DFT results

NbMoN<sub>2</sub> (No. 187) by PET-MAD-S 1.6 (machine-learned potential) => lowest optical phonon at the zone centre (negative if imaginary) 105.6 cm⁻¹
YSc<sub>2</sub>N<sub>3</sub> (No. 139) by AM05 => lowest optical phonon at the zone centre (negative if imaginary) 63.90 cm⁻¹
LiAg<sub>2</sub> (No. 164) by PBE => lowest optical phonon at the zone centre (negative if imaginary) 52.85 cm⁻¹
zinc germanium nitride (ZnGeN<sub>2</sub>) (No. 160) by PBEsol => lowest optical phonon at the zone centre (negative if imaginary) 119.5 cm⁻¹
CdInAlO4 (R3m) by SevenNet-0+D3(BJ) (machine-learned potential) => lowest optical phonon at the zone centre (negative if imaginary) 65.00 cm⁻¹
WSiC<sub>2</sub> (No. 160) by PET-OMAD-S (machine-learned potential) => lowest optical phonon at the zone centre (negative if imaginary) 130.4 cm⁻¹
Hg2ZnTe3 (Imm2) by Stillinger-Weber (force field) => lowest optical phonon at the zone centre (negative if imaginary) 46.69 cm⁻¹
ClCs$_2$PTi (P$\bar{6}$m2, no. 187) by SevenNet-0 (machine-learned potential) => lowest optical phonon at the zone centre (negative if imaginary) 32.78 cm⁻¹
TiSiC<sub>2</sub> (No. 156) by PBEsol => lowest optical phonon at the zone centre (negative if imaginary) 201.2 cm⁻¹
PtPdSi2 (Pmn21) by PET-OMAD-S (machine-learned potential) => lowest optical phonon at the zone centre (negative if imaginary) 58.55 cm⁻¹
Zr<sub>3</sub>CN<sub>2</sub> (No. 164) by SevenNet-0 (machine-learned potential) => lowest optical phonon at the zone centre (negative if imaginary) 111.4 cm⁻¹
CsTlP<sub>2</sub>S<sub>6</sub> (No. 44) by PET-OMat-S (machine-learned potential) (remark: doubtful: it relaxed to a cell whose proportions differ from the given one's by over 8%) => lowest optical phonon at the zone centre (negative if imaginary) 17.89 cm⁻¹
ordered In<sub>0.8</sub>Ga<sub>0.2</sub>As (No. 160) by PBEsol => lowest optical phonon at the zone centre (negative if imaginary) 31.09 cm⁻¹
CoNiGeSi (Pmn21) by PET-OMat-S (machine-learned potential) => lowest optical phonon at the zone centre (negative if imaginary) 124.7 cm⁻¹
MnFe<sub>2</sub>Ni<sub>9</sub> (No. 164) by MACE-MPA-0 (machine-learned potential) => lowest optical phonon at the zone centre (negative if imaginary) 127.2 cm⁻¹
RuCoSi<sub>4</sub> (No. 12) by PBEsol => lowest optical phonon at the zone centre (negative if imaginary) 124.3 cm⁻¹
HfMoN2 (P-6m2) by PBEsol => lowest optical phonon at the zone centre (negative if imaginary) 156.1 cm⁻¹
LaPt<sub>2</sub>GeSi (No. 25) by PET-OMat-S (machine-learned potential) => lowest optical phonon at the zone centre (negative if imaginary) 42.60 cm⁻¹
ordered Mg<sub>0.5</sub>Zn<sub>0.5</sub>Cl<sub>2</sub> (No. 12) by PBE+D3(BJ) => lowest optical phonon at the zone centre (negative if imaginary) 92.78 cm⁻¹, mean electronic relative permittivity 3.215, long-wavelength refractive index (mean over directions) 1.793
CoAgAs<sub>2</sub> (No. 164) by SevenNet-l3i5 (machine-learned potential) => lowest optical phonon at the zone centre (negative if imaginary) 67.38 cm⁻¹
Rh<sub>2</sub>CdPb<sub>3</sub> (No. 42) by MACE-MPA-0 (machine-learned potential) => lowest optical phonon at the zone centre (negative if imaginary) 56.39 cm⁻¹
TiVO<sub>4</sub> (No. 113) by MACE-MPA-0 (machine-learned potential) => lowest optical phonon at the zone centre (negative if imaginary) 18.40 cm⁻¹
FePt<sub>2</sub>Hg (No. 123) by PBE => lowest optical phonon at the zone centre (negative if imaginary) 52.63 cm⁻¹
ordered InP<sub>0.4</sub>As<sub>0.6</sub> (No. 160) by MACE-MPA-0+D3(BJ) (machine-learned potential) => lowest optical phonon at the zone centre (negative if imaginary) 31.09 cm⁻¹
GaAlNP (No. 156) by PET-OMat-S+D3(BJ) (machine-learned potential) => lowest optical phonon at the zone centre (negative if imaginary) 108.6 cm⁻¹
TiVSi<sub>4</sub> (No. 38) by PET-OMat-S (machine-learned potential) => lowest optical phonon at the zone centre (negative if imaginary) 173.5 cm⁻¹
CuGaAl (F-43m) by PET-OMat-S (machine-learned potential) => lowest optical phonon at the zone centre (negative if imaginary) 178.3 cm⁻¹
Cu<sub>2</sub>CdSnO<sub>4</sub> (No. 12) by MACE-MPA-0 (machine-learned potential) => lowest optical phonon at the zone centre (negative if imaginary) 65.78 cm⁻¹
PdNiSi (No. 156) by SevenNet-0 (machine-learned potential) => lowest optical phonon at the zone centre (negative if imaginary) 95.10 cm⁻¹
Fe<sub>2</sub>CoNi (No. 47) by EAM (force field) => lowest optical phonon at the zone centre (negative if imaginary) 84.21 cm⁻¹
Lu<sub>4</sub>IrCuZn<sub>2</sub> (No. 166) by SevenNet-l3i5 (machine-learned potential) => lowest optical phonon at the zone centre (negative if imaginary) 45.40 cm⁻¹
Ag3Al4 (R3m) by EAM (force field) (remark: doubtful: it relaxed to a cell whose proportions differ from the given one's by over 8%) => lowest optical phonon at the zone centre (negative if imaginary) 34.04 cm⁻¹